DFT results

CrW3Sb8 in P422, no. 89 | DFT (LDA) (remark: not the ground state; doubtful: it includes the strain energy of another functional's geometry) | E_f 0.26 eV atom⁻¹
TaNbAsP in Imm2, no. 44 | DFT-HSE06 | density of electronic states g(E) within roughly 0.2 eV on either side of the Fermi level 0.098 states/eV per atom
Sc2GaAlN4 in P2/m, no. 10 | DFT-PBEsol (remark: doubtful) | electron band mass 0.41 m_0
MgZn2Sb2 in C2/m, no. 12 | DFT-r2SCAN | density of electronic states g(E) within roughly 0.4 eV on either side of the Fermi level 0.129 states/eV per atom
NaBaAgPbSe4 in I-4, no. 82 | DFT-HSE06 | electron band mass 0.29 m_0
Zn6S2Se3Te in P3m1, no. 156 | mBEEF (remark: doubtful: it includes the strain energy of another functional's geometry) | E_f -0.71 eV atom⁻¹
Nb2AuB2 in Cmmm, no. 65 | DFT-r2SCAN | cell volume per atom 12.7 Å^3/atom
Si7C in P-4m2, -2.4% biaxial strain in the (110) plane | DFT-PBEsol (remark: without LO-TO splitting) | highest-frequency Γ mode without LO–TO splitting 572 1/cm
ordered Ga0.2Al0.8As in R3m, no. 160 | DFT-r2SCAN | lowest optical phonon frequency at Γ (imaginary shown as negative) 50.88 1/cm | directionally averaged lattice thermal conductivity κL at 300 K 48.64 W/(m·K) | κ_lat ⊥ c at 300 K 56.42 W/(m·K) | direction-averaged lattice contribution to the thermal conductivity at 300 K with every element isotopically pure 49.08 W/(m·K)
Nb2MoPt in Fm-3m, no. 225 | PET-OMAD-S (machine-learned potential) (remark: without LO-TO splitting) | highest-frequency Γ mode without LO–TO splitting 202 1/cm
MgY2Al in Immm, no. 71 | DFT-r2SCAN | density of electronic states g(E) within roughly 0.4 eV on either side of the Fermi level 0.566 states/eV per atom
SrBi2Al2O7 in R32, no. 155 | AM05 | calculated minimum vertical band gap 3.430 eV